Simulation summary

C at the asymmetric 35.4° grain boundary (1 -4 1)/(-11 -4 5) (Σ27) in fcc Cu, minimum-energy arrangement found, solute density 4.92 atoms nm⁻² | RPBE (remark: not checked against measurements; a lower structure may exist) | per-solute average segregation energy vs. the ground-state site in bulk Cu, negative if bound -1.09 eV